ScRh₃B₂ (space group P6/mmm), sheared by +3% between the [0001] and [11̄00] axes by PET-OMAD-S (machine-learned potential) (remark: without LO-TO splitting) → highest zone-center phonon frequency 655 cm-1